Computed values

* orthorhombic KLaBi (space group Imm2, No. 44): PBEsol density of states N(E) averaged over approximately EF ± 0.4 eV 0.675 states/eV per atom